Task: estimate the r2SCAN+rVV10 result for BaIn6Bi4 (P-6m2, hexagonal).
Answer: wavelength at the reflectance minimum 740 nm and dip reflectivity R_dip 60 %

Task: estimate the r²SCAN result for Sr3Ir2In3 (C2/m, monoclinic).
Answer: L* (CIELAB colour) 74, a* coordinate in CIELAB color space 5, CIELAB b* (+ yellow, − blue) 5 and C*_ab 7